| formula | symmetry | functional | single-crystal elastic constant C33 [GPa] | single-crystal elastic constant C44 [GPa] | Poisson's ratio from the Hill-averaged bulk and shear moduli | longitudinal acoustic velocity (polycrystalline average) [km/s] | shear sound speed (polycrystalline) [km/s] | Θ<sub>D</sub> (elastic) [K] |
|---|---|---|---|---|---|---|---|---|
| trigonal Pb3 Si2 Sn3 | P3m1 | LDA | 99.70 | 21.30 | 0.281 | 3.382 | 1.865 | 197.8 |